Simulation summary

formula  space group  system  theory  unit-cell edge length a [angstrom]  lattice parameter b [angstrom]  lattice parameter c [angstrom]  average of the 4 shortest interatomic distances from the doping site [angstrom]  lattice volume change on a per-atom basis [%]
MgZn3O4  Amm2, No. 38  Fe incorporated on the Zn sublattice (FeZn) (site 2 of 2), 1-in-12 replacement  PBE  3.299  7.917  7.916  2.010  0.162